DFT results

* PbSSeSn in R3m, aluminum on the tin site, 1 in 7: BLYP (remark: doubtful: it includes the strain energy of another functional's geometry) substitution energy -0.13 eV
* Pt3Si4Ti in Pm, zinc on the silicon site (site 2 of 4), 1 in 16: PET-OMat-S (machine-learned potential) substitution energy 0.38 eV
* HgN2Si in R3m, germanium on the silicon site, 1 in 7: PBE+D3 (remark: doubtful: it includes the strain energy of another functional's geometry) substitution energy 1.72 eV
* FeB-type titanium monosilicide, gallium on the silicon site, 1 in 16: SevenNet-l3i5 (machine-learned potential) substitution energy 0.75 eV
* Nb2TiMoN4 in P-3m1, Mn substituting for Ti, 1 in 4: PET-OMat-S (machine-learned potential) substitution energy 2.35 eV
* GaAs (gallium(III) arsenide) in P3m1, carbon on the arsenic site, 1 in 18: DFT (r2SCAN) substitution energy 2.70 eV
* HfN3TiZr in C2, oxygen on the nitrogen site (site 2 of 3), 1 in 15: SevenNet-l3i5 (machine-learned potential) substitution energy -1.35 eV
* CuAu-I Ga0.5Al0.5As, silicon on the arsenic site, 1 in 16: PET-OMat-S (machine-learned potential) substitution energy 1.39 eV